Computed values

Calculations on MnFe2AuN in P4/mmm with r²SCAN yield a Mn 3d orbital occupancy per atom of 5.6, a normalized first moment of the occupied Mn 3d projected density of states about EF of -2.97 eV, a Fe 3d orbital occupancy per atom of 6.6, a normalized first moment of the occupied Fe 3d projected density of states about EF of -2.88 eV, an Au 5d orbital occupancy per atom of 9.7 and a normalized first moment of the occupied Au 5d projected density of states about EF of -5.23 eV.
With r²SCAN, we obtain for Y6NiRu in Pmc2_1 an Y 4d orbital occupancy per atom of 2.0, a normalized first moment of the occupied Y 4d projected density of states about EF of -1.44 eV, a Ni 3d orbital occupancy per atom of 8.9, a normalized first moment of the occupied Ni 3d projected density of states about EF of -2.00 eV, a Ru 4d orbital occupancy per atom of 7.6 and a normalized first moment of the occupied Ru 4d projected density of states about EF of -2.07 eV.
Calculations on Au8GaSi2 in C2/m with r²SCAN yield an Au 5d contribution to N(EF) in states per eV per Au atom of 0.077, a Ga 4s contribution to N(EF) in states per eV per Ga atom of 0.098, a Ga 4p contribution to N(EF) in states per eV per Ga atom of 0.34 and a Si 3p contribution to N(EF) in states per eV per Si atom of 0.31.
With r²SCAN, we obtain for Mg4CuAu2 in R-3m an E_form of -0.4 eV/atom.
Calculations on Zr5Sb3Se in P6_3/mcm with r²SCAN yield a principal EFG component Vzz at the Sb site of 12.5 ×10²¹ V/m², an electric field gradient asymmetry η at the antimony nucleus of 0.19, a Sb NQCC (absolute value) of 164 MHz, a highest NQR transition frequency for Sb of 48.8 MHz, a principal EFG component Vzz at the Se site of -7.99 ×10²¹ V/m² and an electric field gradient asymmetry η at the selenium nucleus of 0.00.
Calculations on Sr3Mg4 in I4/mmm with r²SCAN yield an absorptive part of the interband relative permittivity at 3 eV of 3.2 and an absorptive part of the interband relative permittivity at 5 eV of 1.7.
Calculations on La4SnSe3 in I4/mmm with r2SCAN+rVV10 yield a total DOS at the Fermi energy calculated with SOC of 0.41 per eV per atom.
With r2SCAN+U, we obtain for CaFeV(P2O7)2 in P1 a stiffness coefficient c11 of 145 GPa, a stiffness coefficient c12 of 49.3 GPa, a stiffness coefficient c13 of 32.5 GPa, a stiffness coefficient c22 of 158 GPa, a stiffness coefficient c23 of 48.4 GPa and a stiffness coefficient c33 of 79.5 GPa.